Calculations on h-BN (space group P63/mmc) (-1.2% biaxial strain in the (0001) plane) with non-SCC DFTB+LJ (tight binding) (remark: doubtful) yield an orientationally averaged effective hole mass (harmonic average) of 0.905 m_e.
With PBE+U, we obtain for zirconium germanate (space group Cmmm, no. 65) an orientationally averaged effective hole mass (harmonic average) of 1.776 m_e.
Calculations on Ge<sub>3</sub>O<sub>8</sub>Sn<sub>5</sub> (space group Cm, no. 8) (at a pressure of 1 GPa) with rev-vdW-DF2 yield an orientationally averaged effective hole mass (harmonic average) of 1.039 m_e.
Calculations on a free-standing 2D crystal of chromium molybdenum oxide CrMoO<sub>6</sub> with r2SCAN yield an orientationally averaged effective hole mass (harmonic average) of 1.194 m_e.
With rVV10, we obtain for Al<sub>2</sub>AsSb (space group P-4m2, no. 115) (under uniaxial strain of -1% in the [100] direction) an orientationally averaged effective hole mass (harmonic average) of 0.183 m_e.
With LAK, we obtain for the scandium indium aluminum nitride Sc<sub>2</sub>InAlN<sub>4</sub> (space group Cmmm, no. 65) (+2% strain along [100], no Poisson relaxation) an orientationally averaged effective hole mass (harmonic average) of 0.357 m_e, an energy relative to the unstrained structure of 5.717 meV atom⁻¹ and a σ<sub>uniaxial</sub> (tensile > 0) of 8.247 GPa.
Calculations on the cadmium mercury zirconium sulfide CdHgZr<sub>2</sub>S<sub>6</sub> (space group R32, no. 155) ((0001) biaxial strain, ε = -1.6%) with LDA (remark: doubtful) yield an orientationally averaged effective hole mass (harmonic average) of 0.600 m_e.
With PBEsol, we obtain for the tantalum niobium oxide Ta<sub>3</sub>NbO<sub>10</sub> (space group Cm, no. 8) ((100) biaxial strain, ε = +0.75%) (remark: doubtful) an orientationally averaged effective hole mass (harmonic average) of 2.092 m_e.
With PBE, we obtain for As<sub>2</sub>CsF<sub>12</sub>Tl (space group P-1, no. 2) (remark: doubtful) an orientationally averaged effective hole mass (harmonic average) of 7.944 m_e.
Calculations on BrC<sub>2</sub>Sc<sub>3</sub> (space group P-3m1, no. 164) with TASK (remark: doubtful) yield an orientationally averaged effective hole mass (harmonic average) of 0.785 m_e.
With PBE, we obtain for NaNbO3 (space group R3c) (remark: doubtful) an orientationally averaged effective hole mass (harmonic average) of 2.930 m_e.
Calculations on the lanthanum lutetium aluminum oxide LaLuAl<sub>2</sub>O<sub>6</sub> (space group I-42m, no. 121) (+3.6% strain along [001], no Poisson relaxation) with PBEsol yield an orientationally averaged effective hole mass (harmonic average) of 0.935 m_e.
Calculations on the lead hafnium tin oxide Pb<sub>2</sub>HfSnO<sub>6</sub> (space group P4/mmm, no. 123) with PBEsol (remark: doubtful) yield an orientationally averaged effective hole mass (harmonic average) of 1.614 m_e.
Calculations on hexagonal gallium(III) phosphide (+1.6% biaxial strain in (10-10), no Poisson relaxation) with PBE yield an orientationally averaged effective hole mass (harmonic average) of 0.221 m_e, an energy relative to the unstrained structure of 5.733 meV atom⁻¹ and a mean biaxial stress (tension positive) of 2.854 GPa. When unstrained GaP (F-43m) is measured, the hole mass is 0.6 m_e (weighted average).
Calculations on ScInN2 (space group P4/mmm) with PBEsol (remark: doubtful) yield an orientationally averaged effective hole mass (harmonic average) of 0.517 m_e.
Calculations on the indium aluminum nitride InAl<sub>2</sub>N<sub>3</sub> (space group Cmc2<sub>1</sub>, no. 36) (+2% biaxial strain in (001), no Poisson relaxation) with r2SCAN yield an orientationally averaged effective hole mass (harmonic average) of 0.611 m_e, an energy relative to the unstrained structure of 12.84 meV atom⁻¹ and a mean biaxial stress (tension positive) of 8.592 GPa.